The (100) surface of GaSn [I-4m2] (8.3 Å film) was studied in DFT-PBE, where its calculated band gap equals 0.00 eV.